{"formula": "(110) RuFeAl2 surface", "sg": "Fm-3m, cubic", "case": "slab thickness = 8.3 Å", "xc": "PET-OMat-S (machine-learned potential)", "surface energy σ [J/m^2]": 1.90}
{"formula": "calcite-type FeBO3", "sg": "R-3c", "case": "Co substituting for Fe, 1 in 8", "xc": "r2SCAN", "a-axis lattice constant [angstrom]": 4.614, "unit-cell edge length c [angstrom]": 14.40, "mean dopant–neighbour distance over the 6 closest atoms [angstrom]": 1.984, "change in cell volume per atom [%]": -0.767}